ωB97X-D3(BJ) predicts that gaseous MnCp(C2H4)(CO)2⁺ (doublet, cation of: dicarbonyl(cyclopentadienyl)(ethylene)manganese) has a cyclopentadienyl ligand spin population from Hirshfeld analysis of 0.00, a Hirshfeld α−β spin population on the ethylene ligand of 0.02, a minimum Hirshfeld spin population of an individual coordinated CO of -0.02 and a Hirshfeld spin pop. per CO ligand (max) of 0.01.